Simulation summary

Mo (molybdenum) in Im-3m, cubic (under [111] uniaxial tensile stress) was studied in DFT-r2SCAN (remark: past the first instability in r2SCAN), where its separation of the neighboring molybdenum atoms pulled apart most under tensile loading to 22.5% strain equals 3.343 Å, its separation of the neighboring molybdenum atoms pulled apart most under tensile loading to 25% strain equals 3.411 Å and its separation of the neighboring molybdenum atoms pulled apart most under tensile loading to 27.5% strain equals 3.480 Å.